DFT results

a-SiO₂ surface, OH coverage 4.1 nm⁻², reaction O-H* + SiMe3(OEt) → O-SiMe3* + EtOH (first ligand exchange), slab model with a 1.45 nm² lateral cell; ωB97M-V//r2SCAN+rVV10 with a CCSD(T) cluster correction (remark: r2SCAN+rVV10 missed its lab check on barriers; one patch of a glass that a learned potential made); Ea from the adsorbed state 1.32 eV; TS energy vs. separated reactants 0.29 eV; Ea,rev (from adsorbed products) 1.45 eV
Si(001)-2x1:H, reaction H* + H* → H2(g) (recombinative desorption) at neighbouring atoms of two dimers in one row (Si-H and Si-H), slab model with a 2.36 nm² lateral cell; rev-vdW-DF2//r2SCAN+rVV10 (remark: r2SCAN+rVV10 missed its lab check on barriers); forward reaction barrier, Ea,fwd 2.08 eV; Ea,rev (from adsorbed products) -0.08 eV; overall energy barrier including desorption (largest rise from any state to a later one) 2.24 eV